First-principles data

UGeS in P4/nmm, #129
functional: r2SCAN meta-GGA
formation energy per atom: -1.2 eV/atom

RuRhSi₂ in Cm, #8
functional: r2SCAN meta-GGA
formation energy per atom: -0.7 eV/atom

La2CoN2 in I4/mmm
functional: r2SCAN meta-GGA
formation energy per atom: -1.2 eV/atom

Mg₄Au₅Ge in P4/mmm, #123
functional: r2SCAN meta-GGA
formation energy per atom: -0.4 eV/atom